Simulation summary

crystal  symmetry  theory  remark  result
Ni4CuO8  R-3m  r2SCAN  -  maximum local moment m_max 1.38 Bohr magnetons; volume magnetization μ_0M 0.09 T; magnitude of the spin polarization at the Fermi level 84 %
PtCeSb  P6_3mc  PBE  -  maximum local moment m_max 0.89 Bohr magnetons; volume magnetization μ_0M 0.16 T; magnitude of the spin polarization at the Fermi level 95 %; magnetic energy difference ΔE = E_other − E_FM (lowest-energy other order) 4 meV per magnetic atom
FeCoF7  Imma  r2SCAN  -  maximum local moment m_max 3.91 Bohr magnetons; volume magnetization μ_0M 0.00 T; magnetic energy difference ΔE = E_other − E_FM (lowest-energy other order) -68 meV per magnetic atom
Zn3EuNaO5  R3m  r2SCAN  the magnetic order is undecided  maximum local moment m_max 5.92 Bohr magnetons; volume magnetization μ_0M 0.54 T; magnetic energy difference ΔE = E_other − E_FM (lowest-energy other order) 0.0 meV per magnetic atom